Computed values

When SrMgZn2HF7 (Amm2) is calculated with HSE06, the average distance between H and its 2 nearest neighbours is 1.920 Å.